formula	symmetry	functional	K_0 [GPa]
La₂YAlN	P4/mmm, #123	r2SCAN+rVV10	77
alpha-HgCrO₄	-	r2SCAN	28
NiIr₂Zn₅	I4/mmm, #139	r2SCAN	184
EuHBr	P4/nmm, #129	r2SCAN	38
SrLa₄Au₅	P4/mmm, #123	r2SCAN	64
Mg₂B₂₅	P4̄n2, #118	r2SCAN	204
V₆NiPt	Pm3̄, #200	r2SCAN	205
La₃Pd₃Sb₄	I4̄3d, #220	r2SCAN+rVV10	79
Y2HfFe9	R-3m	r2SCAN	119
MnGeBr₄	C2/m, #12	r2SCAN+U+rVV10	21
Ni₅AuAl₆	Cmmm, #65	r2SCAN	170
NaTbS2	R-3m	r2SCAN	49
HfTiIr	Imma	r2SCAN	193
BaSr₃F₈	Pm3̄m, #221	r2SCAN	70
C20H16Br2	P-1	r2SCAN+rVV10	12
CaRhN	P42/mmc	r2SCAN	109
Li₃BS₃	Pnma, #62	r2SCAN	28
Sc₄CoAu₃	P4/mmm, #123	r2SCAN	113
Dy2VO5	P21/c	r2SCAN+U	121
L1₁-ordered PtCu	-	r2SCAN	219
NdMg₂Ag	Fm3̄m, #225	r2SCAN	50
Y₁₁Sn₁₀	I4/mmm, #139	r2SCAN	67
Ba₅O(PO₄)₃	P6₃/m, #176	r2SCAN	69
Rh₄SiAs₃	Pm, #6	r2SCAN	181
LaIrCuZn	R3m, #160	r2SCAN	91
2H-WTe2	P63/mmc	r2SCAN+rVV10	40
Pd15ZnBi4	P4/mmm	r2SCAN	146
NiMn₄O₈	C2/m, #12	r2SCAN+U	99
Sc2HfPt3Ge3	Amm2	r2SCAN	164
TaIrGa	P6̄m2, #187	r2SCAN	245
HfFe₄Ge₆	I4̄2m, #121	r2SCAN	124
CrNiIr	P2₁/m, #11	r2SCAN	218